DFT results

1. reaction HF* + O* → OH* + F* on Mo(110): optB88-vdW//rev-vdW-DF2 (remark: the same calculation in rev-vdW-DF2 missed its lab check; the top lies below the separated reactants or products) activation energy relative to the separately adsorbed reactants -0.03 eV
2. dimolybdenum nitride (space group I4₁/amd, no. 141), randomly distributed O_N substitutional defects, defect-to-lattice-site ratio 12.0:100, corresponding to 36% of the nitrogen positions: DFT-PBEsol (remark: the perfect host distorts too; even the perfect host changes shape in PBEsol, so it may not keep this structure; a cell changed shape, which a film might not allow) density of states at the Fermi level 0.68 states/(eV atom)
3. β-MoSi2 (space group P6222), Sb on Si's site, with the pure elements as reservoirs: rev-vdW-DF2 with HSE06 band edges (remark: an unsure finite-size correction; not checked against measurements) defect formation energy E^f for a mid-gap Fermi level 3.10 eV, q minimizing the formation energy E_f(q) at EF = Eg/2 above the VBM 1 e
4. hydrogenated amorphous silicon carbide (SiC:H) with 42% H (modelled as Si40C44H60), reaction Si-CH3 + H2O → Si-OH + CH4 of one molecule with one Si-CH3 bond, at one 1.89 Å bond picked as typical, with the attacked Si bonded to 4 C, and the leaving C to 3 H and 1 Si at angles of 104°, 109° and 122° to the bond: r2SCAN+rVV10 (remark: not checked against measurements; the glass is a bond-switching model) encounter complex energy relative to the infinitely separated molecule and glass -0.43 eV
5. layered hexagonal (held flat) Al0.75Sc0.25N with Y on 16.7% of the cation sites, clamped to the wurtzite phase's (0001) plane at -1% biaxial strain, one quasi-random Al28Sc12Y8N48 cell: r2SCAN+rVV10 effective number of nearest neighbors of N 3.2, mean interatomic distance from N to its bonded neighbors 1.919 Å
6. monoclinic zirconia (space group P2₁/c, no. 14), oxygen vacancy neighboring a zirconium vacancy, charge -1, spin 1/2, on the O site with 3 Zr at a mean 2.09 Å, about C1 symmetry, nucleus: O with 2 Zr at 2.15 to 2.22 Å, with the most spin: DFT-HSE06 (remark: this charge is never the stable one) smallest-magnitude principal value of the ¹⁷O hyperfine tensor 86.3 MHz, ¹⁷O A-tensor eigenvalue of intermediate magnitude 87.5 MHz, ¹⁷O A-tensor eigenvalue of largest magnitude -302 MHz, A_iso^core(¹⁷O) 111 MHz
7. the aqueous cleavage of the Ge-O bond of Ge(OH)3-OSi(OH)3 (a cluster model of SiGe's oxide) by water, 3 further explicit waters, in pure water, associative path: ωB97M-V/SMD//B3LYP-D4 (remark: this method missed its lab check; the vibrations don't confirm a saddle) relative electronic energy of TS4 (Ge–O bond breaking, separated reactants set to zero) -20.5 kJ mol⁻¹
8. cobalt disilicide (space group Fm3̄m, no. 225), carbon-for-cobalt substitution: r2SCAN + defect scattering theory (remark: not checked against measurements) Δρ0/c in the dilute limit 11.4 μΩ cm per at.%
9. gas-phase reaction Sc(NiPr2)3 → Sc(NiPr2)2 + NiPr2: PBE0-D3(BJ) (remark: not checked against measurements) BDE at 298 K 363.0 kJ mol⁻¹, reaction entropy at a temperature of 298 K and a pressure of 1 bar 233 J/(mol K)
10. W(110) (clean surface), reaction HfCp2Cl2 → C10H9Cl2Hf* + H* (by C-H scission; HfCp2Cl2 = dichlorobis(cyclopentadienyl)hafnium) at a full inhibitor layer of acetic acid (bound by AcOH → C2H3O2* + ½ H2; 7.4 per nm²), lateral cell area 1.48 nm², under 10 Pa of gas: transition-state theory on r2SCAN+rVV10 (remark: not checked against measurements; from a constrained structure, not a true saddle; the final products' energy is unknown; the inhibitors move aside, over an unknown barrier; with estimated vibrations) lg(r_net / s⁻¹) per site, competing pathways excluded, T = 150 °C -68.5, lg(r_net / s⁻¹) per site, competing pathways excluded, T = 250 °C -55.8, lg(r_net / s⁻¹) per site, competing pathways excluded, T = 350 °C -47.1
11. dissociation of Si₃H₈* into SiH₃SiHSiH₃* and H* on the Si-terminated C54 TiSi₂(111) surface precovered with 10.3 Cl atoms/nm², 1.36 nm² surface supercell: rev-vdW-DF2 (remark: this method missed its lab check on clean surfaces' barriers; the surface itself rearranges; the layer rearranges into a lower form than its reference; an adsorbed state may be short-lived; the layer rearranges into a higher form than its reference, and a lower one may exist; the layer has a lower arrangement that the search missed; counts from the reactant's rearranged layer; the top may be too high, as its layer is in a higher form than the reactant's; may include a further rebuilding of the surface) reverse barrier height, Eb,rev, from products at infinite separation on the surface 1.76 eV
12. dissociation of RuF(CO)₂⁻ into Ru(CO)₂⁻ and F in the gas phase: ωB97M-V//ωB97X-D3(BJ) (remark: not checked against measurements; unsure, as CCSD(T) disagrees) D(0 K) 6.05 eV
13. amorphous Ga2O3, Ga atom (bonded to 4 O; 3.50 Å from the defect) at an O vacancy holding one H (charge +1; as H on metal; the missing O was bonded to 3 Ga; nearest metals Ga at 1.7 Å, Ga at 2.5 Å, Ga at 2.6 Å, Ga at 3.6 Å and Ga at 3.6 Å): HSE06 on r2SCAN geometries (remark: such values missed their lab check; a learned potential made the glass; includes a lasting rearrangement of the glass) C_Q (e²qQ/h) of ⁷¹Ga -37.8 MHz
14. a-In–Ga–Zn–O with cation ratio In:Ga:Zn = 1:3:2, O atom (neighbours Ga at 1.84 Å (which has 4 O), Ga at 1.88 Å (5 O), In at 2.15 Å (6 O)), melt-quench model no. 3, without defects, 1 eV smearing, energy calibration from the experimental ZnO peak position: r2SCAN with half a core hole (remark: not checked against measurements; a learned potential made the glass) O K-edge absorption intensity at the top of peak 1 of 2 (as a cross section) 1.05 Mb, O K-edge absorption cross section at the 2nd of 2 peaks 1.31 Mb
15. formation of neutral [Cr(OH)₃(H₂O)₃] and H⁺ from the [Cr(OH)₂(H₂O)₄]⁺ cation in water: PBE0-D3(BJ)/SMD//B3LYP-D4 with 12 explicit outer waters (remark: the same calculation in ωB97M-V/SMD missed its lab check; the method's mean absolute error on like measurements is 2.2 log units) acidity constant pK_a at 25 °C 4.7
16. ZrAs (space group Fm-3m), r2SCAN structure: LAK + Boltzmann transport with a constant mean free path (remark: the same calculation in r2SCAN missed its lab check; the lattice has imaginary phonons at 295 K in one or more functionals) ordinary Hall coefficient R0 in the weak-field limit at 295 K (negative for electron-like carriers) -1.99 ×10⁻¹⁰ m³/C